## SrTi2C2 (I4/mmm, tetragonal), on the lattice of SrMn2C2
r2SCAN results
average nearest-neighbor distance: 2.249 angstrom
average distance from the Ti site to its 4 nearest neighbors: 2.070 angstrom

## c-boron phosphide, -3.6% uniaxial strain along [001], other dimensions held
r2SCAN results
average nearest-neighbor distance: 1.939 angstrom
shortest center-to-vertex distance in the B coordination polyhedron: 1.939 angstrom
distance from boron to the furthest atom in its first coordination sphere: 1.939 angstrom